Relaxed structures from a DFT study of Zn at the Σ5 (001) twist grain boundary in fcc Rh

They can include metastable forms and reference structures, such as a clean host or a free molecule. Learned potentials proposed many of the starting structures, and made any amorphous part.

A bicrystal and its third vector (Rh149Zn), relaxed in r2SCAN:
150
Lattice="6.0093 6.0093 -0.0098 -6.0093 6.0093 -0.0045 -1.8078 2.9558 29.0006" pbc="T T T"
Rh 1.199 3.609 0.055
Rh 1.201 9.618 0.052
Rh -1.804 6.612 1.844
Rh 4.206 6.611 1.848
Rh 0.625 1.817 2.097
Rh -0.587 4.184 2.105
Rh -4.229 5.391 2.105
Rh 1.78 5.391 2.095
Rh 0.624 7.825 2.097
Rh -3.019 9.034 2.095
Rh 2.99 9.033 2.097
Rh -0.586 10.192 2.092
Rh -1.207 2.389 3.923
Rh -2.399 4.819 3.925
Rh 3.609 4.82 3.916
Rh -0.013 6.011 3.916
Rh -3.595 7.205 3.912
Rh 2.414 7.205 3.916
Rh -1.206 8.399 3.909
Rh -0.012 12.02 3.916
Rh 1.202 3.605 3.953
Rh 1.204 9.614 3.952
Rh 0.6 1.792 5.826
Rh -0.609 4.207 5.836
Rh -4.206 5.415 5.84
Rh 1.805 5.416 5.831
Rh -1.803 6.607 5.837
Rh 4.206 6.608 5.828
Rh 0.6 7.802 5.826
Rh -2.997 9.011 5.82
Rh 3.011 9.01 5.826
Rh -0.609 10.217 5.82
Rh -1.195 2.404 7.734
Rh 1.197 3.603 7.731
Rh -2.412 4.799 7.737
Rh -0.001 6.006 7.728
Rh -3.599 7.217 7.723
Rh 2.41 7.217 7.729
Rh -1.194 8.412 7.718
Rh 1.194 9.614 7.731
Rh -2.411 10.808 7.723
Rh -0.001 12.017 7.728
Rh -0.6 4.215 9.64
Rh -4.209 5.406 9.642
Rh 1.802 5.409 9.63
Rh -1.806 6.601 9.633
Rh 4.206 6.602 9.623
Rh -5.398 7.807 9.626
Rh 0.606 7.806 9.632
Rh -3.01 9.013 9.626
Rh 2.994 9.014 9.628
Rh -0.602 10.224 9.627
Rh -1.204 2.402 11.51
Rh 1.205 3.612 11.539
Rh -2.412 4.812 11.545
Rh 0.018 6.012 11.55
Rh 2.395 7.193 11.544
Rh -1.206 8.413 11.5
Rh 1.203 9.629 11.543
Rh -2.419 10.82 11.534
Rh 0.009 12.017 11.542
Rh -3.609 7.192 11.552
Rh -0.62 4.187 13.344
Rh -2.985 8.987 13.344
Rh 3.027 8.991 13.342
Rh -1.776 6.617 13.377
Rh 4.217 6.628 13.358
Rh -5.423 7.834 13.366
Rh 0.587 7.85 13.378
Rh -0.641 10.203 13.36
Rh -4.213 5.394 13.601
Rh 1.789 5.41 13.613
Rh -1.236 2.33 15.421
Rh -1.225 8.34 15.411
Zn 1.228 7.101 15.638
Rh -3.662 9.557 15.641
Rh 2.341 9.563 15.629
Rh -2.413 11.902 15.625
Rh -0.001 4.741 15.654
Rh -2.434 5.919 15.652
Rh -4.811 7.117 15.664
Rh 0.007 10.755 15.666
Rh -1.83 4.117 17.465
Rh -4.219 5.33 17.516
Rh 1.782 5.334 17.506
Rh -0.627 6.548 17.461
Rh -3.009 7.742 17.475
Rh 2.999 7.734 17.467
Rh -5.45 8.937 17.463
Rh 0.569 8.925 17.468
Rh -1.823 10.124 17.458
Rh -0.631 12.553 17.467
Rh -1.215 2.334 19.381
Rh -0.031 4.735 19.374
Rh -2.428 5.93 19.396
Rh -4.829 7.145 19.39
Rh 1.178 7.141 19.372
Rh -1.221 8.333 19.376
Rh -3.62 9.527 19.371
Rh 2.382 9.524 19.373
Rh -0.035 10.743 19.377
Rh -2.422 11.948 19.369
Rh -1.829 4.129 21.288
Rh -4.222 5.334 21.282
Rh 1.779 5.331 21.277
Rh -0.617 6.534 21.278
Rh -3.029 7.737 21.282
Rh 2.985 7.728 21.273
Rh -5.439 8.94 21.266
Rh 0.578 8.944 21.273
Rh -1.83 10.14 21.27
Rh -0.613 12.535 21.275
Rh -0.017 4.73 23.178
Rh -2.423 5.928 23.188
Rh -4.829 7.142 23.188
Rh 1.18 7.142 23.176
Rh -7.24 8.334 23.17
Rh -1.231 8.338 23.171
Rh -3.628 9.538 23.169
Rh 2.384 9.537 23.173
Rh -0.012 10.741 23.177
Rh -2.423 11.934 23.171
Rh -1.815 4.132 25.088
Rh -4.229 5.34 25.087
Rh -0.624 6.536 25.072
Rh -3.025 7.729 25.084
Rh 2.986 7.726 25.073
Rh -5.438 8.934 25.07
Rh 0.573 8.935 25.073
Rh -1.816 10.141 25.074
Rh -4.231 11.348 25.07
Rh -0.623 12.542 25.074
Rh -3.627 9.537 26.947
Rh -0.024 4.744 26.988
Rh -2.412 5.937 26.997
Rh -4.841 7.13 26.998
Rh 1.168 7.131 26.987
Rh -7.229 8.323 26.998
Rh -1.218 8.323 26.989
Rh 2.383 9.536 26.951
Rh -0.025 10.752 26.987
Rh -2.414 11.947 26.984
Rh -1.84 4.108 28.816
Rh -3.048 7.749 28.817
Rh 2.962 7.75 28.809
Rh -5.416 8.96 28.802
Rh 0.594 8.958 28.807
Rh -1.84 10.117 28.801
Rh -4.206 11.326 28.8
Rh 1.804 11.324 28.803
